DFT-r2SCAN predicts that Ti₆CrMnIr₄ in Amm2 has a crystal density of 11.25 g/cm^3, a mean nearest-neighbor separation of 2.623 Å, a unit-cell parameter a of 6.156 Å, a b lattice parameter of 4.306 Å, a unit-cell parameter c of 12.95 Å and an average distance from Mn to its 8 nearest neighbors of 2.641 Å.

SG4 gives AlBi₂Se₄ in Pbam an average DOS within approximately ±0.4 eV of the Fermi level of 0.348 states/eV per atom.

rev-vdW-DF2 predicts that a free-standing 2D crystal of Zr₃TiS₈ has an E_vac − E_VBM of 6.49 eV.

rev-vdW-DF2 predicts that an Au₂Al(110) slab in Fm-3m (film thickness 17.0 Å) has an average DOS within approximately ±0.2 eV of the Fermi level of 0.359 states/eV per atom.